Calculated properties

Compound, Symmetry, Case, Method, Result
MnNiAs, Pnma, -, GGA-PBE, formation energy per atom -0.24 eV/atom
hexagonal Cl7Na3Th, P63mc, compare: mixture, PBEsol against the same mixture, formation energy with respect to competing phases (PBEsol) 32 meV per atom